tetragonal ScPd6In in P4/mmm by r2SCAN => number of electrons in occupied 5p states per In atom 1.9, band center ε_5p − E_F of occupied In states -3.67 eV
Mg2In3Bi4 in C2/m by r2SCAN+rVV10 => number of electrons in occupied 5s states per In atom 1.5, band center ε_5s − E_F of occupied In states -4.43 eV, number of electrons in occupied 5p states per In atom 1.6, number of electrons in occupied 6s states per Bi atom 1.8, band center ε_6s − E_F of occupied Bi states -10.75 eV, number of electrons in occupied 6p states per Bi atom 3.5
hexagonal Ti4SbAsN2 in P-6m2 by r2SCAN => K_0 172 GPa
monoclinic Zr4AuZn5 in C2/m by r2SCAN => ε_2^inter(3 eV) 13, ε_2^inter(5 eV) 8.8
hexagonal Y2Ir7B3 in P6/mmm by r2SCAN => mean Bader charge on yttrium atoms 1.82 e, mean Bader charge on iridium atoms -0.56 e, mean Bader charge on boron atoms 0.10 e
orthorhombic Mn2CoSb in Imm2 by r2SCAN => number of electrons in occupied 3d states per Mn atom 5.7, band center ε_3d − E_F of occupied Mn states -3.19 eV, number of electrons in occupied 3d states per Co atom 7.9, band center ε_3d − E_F of occupied Co states -2.58 eV, number of electrons in occupied 5s states per Sb atom 1.6, band center ε_5s − E_F of occupied Sb states -11.03 eV
Rb2MgU2Se6 in C2/m by r2SCAN+rVV10 => ħω_p 0.49 eV, r.m.s. Fermi speed 1.17 ×10⁵ m/s, ρ_0λ product 258 ×10⁻¹⁶ Ω m², plasma frequency along the direction where it is lowest 0.03 eV, Drude plasma energy (maximum over directions) 0.82 eV, ρλ along the most favorable axis 94.3 ×10⁻¹⁶ Ω m²
monoclinic SnIrSe3 in P2_1/m by r2SCAN+rVV10 => minimum Ir–Se interatomic distance 2.50 Å, minimum Sn–Se interatomic distance 2.66 Å